First-principles data

Co4Mn3Pt [P-4m2] by r²SCAN (remark: doubtful) => theoretical band gap Eg 0.00 eV